Computed values

At the HSE06 + SOC level, electrons in the conduction band of γ-Zn3(PO4)2 shows a highest power factor over relaxation time (300 K) of 2.8 ×10¹⁰ W/(m K² s), a highest power factor over relaxation time (600 K) of 7.7 ×10¹⁰ W/(m K² s) and a highest power factor over relaxation time (900 K) of 14 ×10¹⁰ W/(m K² s). At the r²SCAN+rVV10 level, Y2SiCl2 [P-3m1] (at a temperature of 600 K) shows a median speed (heat carriers along the best direction) of 2.2 km/s and a median lifetime (heat carriers along the best direction) of 6.2 ps. According to r2SCAN, YGe3 [Cmcm] has a vibrational free energy (50 K) of 26 meV/atom, a vibrational free energy (100 K) of 22 meV/atom, a vibrational free energy (200 K) of 0.0 meV/atom, a vibrational free energy (298 K) of -32 meV/atom, a vibrational free energy (600 K) of -176 meV/atom and a vibrational free energy (1000 K) of -427 meV/atom. At the r²SCAN + SOC level, InGa2Sb3 [Cc] (remark: The undoped crystal's own electrons and holes change the coefficient by 10 μV/K or more up to 10¹⁸ per cm³ at 300 K, up to 10¹⁹ at 600 K and up to 10¹⁹ at 900 K, and the second set's often at heavier doping and lower temperature too. Those values, of which some even have their sign reversed, hang on the gap, and on giving electrons and holes the same relaxation time. r2SCAN usually makes a gap too narrow. HSE06 gives these bands a gap of 0.40 eV) shows a undoped Seebeck coefficient with scattering by density of states (300 K) of -142 μV/K, a undoped Seebeck coefficient with scattering by density of states (600 K) of -70 μV/K and a undoped Seebeck coefficient with scattering by density of states (900 K) of -61 μV/K. According to r²SCAN + SOC, electrons in the conduction band of Sr3Al2MoO9 [P-3m1] has a Seebeck coefficient at 300 K (doping 1e+18 per cm³) of -678 μV/K, a Seebeck coefficient at 300 K (doping 1e+19 per cm³) of -483 μV/K, a Seebeck coefficient at 300 K (doping 1e+20 per cm³) of -303 μV/K and a Seebeck coefficient at 300 K (doping 1e+21 per cm³) of -143 μV/K. According to r2SCAN, Ti2O(PO4)2 [C2/m] (at a temperature of 300 K) has a median speed (heat carriers along the worst direction) of 2.3 km/s and a median lifetime (heat carriers along the worst direction) of 6.2 ps. At the r2SCAN level, CaBi4O9 [P2/c] shows a strongest infrared line of 312 cm-1, a strongest infrared line's intensity of 1653 km/mol, a total infrared intensity of 12271 km/mol and a highest polar longitudinal frequency of 631 cm-1. At the r2SCAN level, Ca2Mg2As2O [I4/mmm] (at a temperature of 600 K) shows a frequency below which heat is carried in 100 nm grains (50%) of 100 cm-1 and a frequency below which heat is carried in 100 nm grains (90%) of 203 cm-1. According to HSE06, HoCuGe [P6_3/mmc] has a undoped conductivity over relaxation time (300 K) of 180 ×10¹⁸ per Ω m s, a undoped conductivity over relaxation time (600 K) of 180 ×10¹⁸ per Ω m s and a undoped conductivity over relaxation time (900 K) of 180 ×10¹⁸ per Ω m s. At the r²SCAN and r²SCAN+rVV10 level, HgP2 [R3m] (remark: signs depend on the cell's orientation) shows an ions' part of the Pockels coefficient (r22) of 0.68 pm/V, an ions' part of the Pockels coefficient (r51) of -0.11 pm/V, an ions' part of the Pockels coefficient (r33) of 0.51 pm/V and an ions' part of the Pockels coefficient (r13) of -0.11 pm/V. At the r2SCAN level, Mn2CrSe3S [Cm] (remark: without LO-TO splitting) shows a top optical phonon of 307 cm⁻¹. According to r²SCAN + SOC, Zn2Sn2SbP3 [C2] (remark: The undoped crystal's own electrons and holes change the coefficient by 10 μV/K or more up to 10¹⁸ per cm³ at 900 K, and the second set's often at heavier doping and lower temperature too. Those values hang on the gap, and on giving electrons and holes the same relaxation time. r2SCAN usually makes a gap too narrow. HSE06 gives these bands a gap of 1.00 eV) has a undoped conductivity over relaxation time (best conducting, 600 K) of 0.0063 ×10¹⁸ per Ω m s, a undoped conductivity over relaxation time (best conducting, 900 K) of 0.11 ×10¹⁸ per Ω m s, a undoped conductivity over relaxation time (second, 600 K) of 0.0046 ×10¹⁸ per Ω m s, a undoped conductivity over relaxation time (second, 900 K) of 0.083 ×10¹⁸ per Ω m s, a undoped conductivity over relaxation time (third, 600 K) of 0.0034 ×10¹⁸ per Ω m s and a undoped conductivity over relaxation time (third, 900 K) of 0.059 ×10¹⁸ per Ω m s. At the r2SCAN level, PdB2O4 [I-42d] shows an energy of formation of -1.99 eV per atom. At the r2SCAN level, Na2UTeO7 [Ama2] (remark: signs depend on the cell's orientation) shows a Pockels coefficient (r13) of -1.59 pm/V, a Pockels coefficient (r51) of -1.19 pm/V, a Pockels coefficient (r42) of 0.96 pm/V, a Pockels coefficient (r33) of -0.62 pm/V and a Pockels coefficient (r23) of 0.03 pm/V. At the PBEsol + SOC level, Sr3Al2Sn2 [Immm] shows a resistivity at 300 K of 61.0 μΩ cm. At the r2SCAN level, orthorhombic LaGaO3 [Pnma] shows a mean on site force constant (La) of 186 N/m, a mean on site force constant (Ga) of 275 N/m and a mean on site force constant (O) of 172 N/m.